Computed values

freestanding (101)-oriented monoclinic HfO2 (P21/c) thin film with a thickness of 8 cation layers, unpassivated by r²SCAN+rVV10 (remark: not checked against measurements) → separation of cation layers 1 and 2 (layer 1 outermost, mean of the two faces) 1.214 angstrom, separation of cation layers 2 and 3 (layer 1 outermost, mean of the two faces) 1.974 angstrom, separation of cation layers 3 and 4 (layer 1 outermost, mean of the two faces) 1.607 angstrom, separation of cation layers 4 and 5 (layer 1 outermost, mean of the two faces) 1.730 angstrom
a free-standing (001) film of 6 cation layers cut from tetragonal (P42/nmc) ZrO2, indexed on a 3.6 × 3.6 × 5.2 Å cell, with 1 × (O added as a peroxide) on each face per 26 Å² cell by r²SCAN+rVV10 (remark: not checked against measurements) → separation of cation layers 1 and 2 (layer 1 outermost, mean of the two faces) 2.600 angstrom, separation of cation layers 2 and 3 (layer 1 outermost, mean of the two faces) 2.613 angstrom, separation of cation layers 3 and 4 (layer 1 outermost, mean of the two faces) 2.608 angstrom
free-standing (011) slab of polar orthorhombic (Pca21) Hf0.5Zr0.5O2 with 12 cation layers, polar axis: c, ordering: alternate Hf/Zr planes, positive face: F⁻ added, negative face: O → F, count on each face: 1 per 37 Å² cell by r²SCAN+rVV10 (remark: not checked against measurements) → separation of cation layers 1 and 2 (layer 1 at the face with positive polarization charge) 1.394 angstrom, separation of cation layers 2 and 3 (layer 1 at the face with positive polarization charge) 1.975 angstrom, separation of cation layers 3 and 4 (layer 1 at the face with positive polarization charge) 1.729 angstrom, separation of cation layers 4 and 5 (layer 1 at the face with positive polarization charge) 1.825 angstrom, separation of cation layers 5 and 6 (layer 1 at the face with positive polarization charge) 1.762 angstrom, separation of cation layers 6 and 7 (layer 1 at the face with positive polarization charge) 1.803 angstrom